With r²SCAN, we obtain for Be2BPN4 [I-42m] a magnetic moment of 0.0 μB per atom. With r²SCAN, we obtain for half-Heusler BiPdGd a negative of the reaction energy for O2 uptake of 9.13 eV per molecule and a first-step gravimetric O2 capacity of 5.1 %.